Task: estimate the PBEsol result for Cr2Th2C3 (C2/m).
Answer: theoretical bandgap 0.00 eV